Calculated properties

Within HISS, rhombohedral SnPb3S3Se (R3m) is found to have a volume of 26.5 Å³ per atom.